Simulation summary

HfZrN₂ (#12), -1% biaxial strain in the (001) plane by r²SCAN => volume per atom 11.6 Å³ per atom
SnWS₄ (#115) by HSE06 => computed band gap Eg 0.00 eV
2H-WTe₂ (#194), -0.75% uniaxial strain along [11-20] by HSE06 (remark: doubtful) => strong optical absorption onset E_onset at 10 μm⁻¹ 1.740 eV
YSc₃BN₅ (#44) by BEEF-vdW => E_f -1.08 eV atom⁻¹
CoPd2 (I4/mmm) by PET-OMat-S (machine-learned potential) => VRH shear modulus G 70.79 GPa, VRH Young's modulus 184.1 GPa, stiffness matrix element C11 272.0 GPa, stiffness matrix element C12 71.95 GPa, stiffness matrix element C13 121.9 GPa, stiffness matrix element C33 209.4 GPa
CaTiIrAl (F-43m) by B1WC => volume per atom 16.3 Å³ per atom
ZrFe6P4 (P-6m2) by SevenNet-0 (machine-learned potential) => stiffness matrix element C44 51.12 GPa, νH 0.383, polycrystalline P-wave velocity 5.575 km s⁻¹, S-wave velocity of the polycrystalline material 2.424 km s⁻¹, ΘD (elastic) 361.8 K
CaLaAuGa (#216) by PBEsol => density of states N(E) averaged over approximately EF ± 0.4 eV 0.633 states/eV per atom
V₃B₂ (#127) by PBEsol (remark: doubtful: two programs disagree under PBEsol) => reflectance at 589 nm 48.68 %, optical extinction coefficient at a wavelength of 589 nm 2.635, optical extinction coefficient at a wavelength of 193 nm 2.434
NaScW₂O₈ (#164) by PBEsol => computed Eg^dir 4.063 eV
orthorhombic Bi2Se3 (Pnma), +1.5% biaxial strain in the (001) plane by LAK => harmonic mean of the directional hole effective masses 0.616 m0; vs experiment: unstrained Bi2Se3 (R-3m): hole mass 0.12 m_e
Mo₃Nb (#63) by LDA (remark: doubtful) => density of states N(E) averaged over approximately EF ± 0.2 eV 0.478 states/eV per atom
WCr2PtC (P4/mmm), +1% biaxial strain in the (001) plane, other dimensions held by AM05 => density of states N(E) averaged over approximately EF ± 0.4 eV 0.971 states/eV per atom, max. atomic spin moment ms 1.249 Bohr magnetons
In2CuMnS4 (Fmm2) by MACE-MPA-0 (machine-learned potential) => volume per atom 23.1 Å³ per atom
Hg₂Be₂SeTe₃ (#156), +2.4% biaxial strain in the (10-10) plane by PET-OMAD-S (machine-learned potential) => volume per atom 27.3 Å³ per atom
UCuP₂ (#129) by r²SCAN => E_f -0.81 eV atom⁻¹
Cu₂BrI, atomically thin sheet by PBEsol+D3(BJ)+U (remark: doubtful) => ionization energy 5.32 eV
Al₆Si₅ (#167) by LMBJ => harmonic mean of the directional hole effective masses 0.377 m0
Hf₂Pt₆B (#225) by SevenNet-l3i5 (machine-learned potential) => softest optical mode frequency at q = 0 (negative if unstable) 14.97 cm⁻¹
CaFeSb₂O₆ (#146), on the lattice of CaFeBi2O6 by r²SCAN => max. atomic spin moment ms 3.680 Bohr magnetons, median energy of optical transitions 5.292 eV
CaMgYTaO₆ (#216) by HSE06 => ρ 5.985 g/cm³, average nearest-neighbor distance 2.111 Å, lattice parameter along the a axis 7.816 Å, ⟨dNN⟩ (Ca site, 12-fold coordination) 2.763 Å
Al3B2Sb5 (I-4m2), -4.5% biaxial strain in the (001) plane, other dimensions held by r²SCAN (remark: doubtful: two programs disagree under PBEsol) => energy relative to the unstrained structure 53.69 meV per atom
V₅Ru₂Fe (#139), +2% uniaxial strain along [001] by MACE-MPA-0 (machine-learned potential) => volume per atom 13.2 Å³ per atom
MnCd₇SeTe₇ (#25) by SevenNet-0 (machine-learned potential) => VRH shear modulus G 9.72 GPa, VRH Young's modulus 26.72 GPa, νH 0.374, polycrystalline P-wave velocity 2.992 km s⁻¹, S-wave velocity of the polycrystalline material 1.341 km s⁻¹, ΘD (elastic) 137.9 K
C₈H₁₂Cl₄N₄O₂V₂ (#2), at 0.5 GPa by PBEsol+SOC => max. atomic spin moment ms 0.921 Bohr magnetons, maximum magnitude of the site-projected orbital moment 0.010 Bohr magnetons
Cu₅Zn₂Ga (#139), +3.6% uniaxial strain along [110] by PBEsol => volume per atom 12.3 Å³ per atom
Zr₄PtIn₃ (#123) by r²SCAN => E_f -0.58 eV atom⁻¹
La₄NiO₈ (#65), +0.5% uniaxial strain along [001] by r²SCAN => lattice parameter along the a axis 5.296 Å, lattice constant b 12.68 Å, c 5.334 Å, ρ 6.881 g/cm³, average nearest-neighbor distance 2.092 Å, minimum distance from Ni to its nearest neighbors 1.828 Å
RaCr₂Bi₂ (#139), at 0.5 GPa by PBEsol => volume per atom 27.8 Å³ per atom
TiVMo₂N₄ (#156), on the lattice of ZrVMo2N4 by PBEsol => density of states N(E) averaged over approximately EF ± 0.2 eV 0.477 states/eV per atom
Mg₆Pd₄ZnCdSi₄ (#8) by r²SCAN => E_f -0.40 eV atom⁻¹
Ba₂Ru₄As₃P (#38) by HSE06 => volume per atom 20.8 Å³ per atom